Within HISS, a substitutional N impurity at the O site (N_O) in baddeleyite-type HfO₂ (O site, CN = 3 (Hf), d_avg = 2.08 Å, M = 1 μB (q = +2), 0 μB (q = +1), metastable at q = +1) (remark: it has rearranged away from the named sites; one charge is never the lowest (negative U); the host also self-traps holes; such barriers missed their lab check, and real ones can be far lower) is found to have a classical capture barrier from the configuration-coordinate curves (hole capture at charge +1) of 0.12 eV and a Marcus capture barrier (hole capture at charge +1) of 0.21 eV.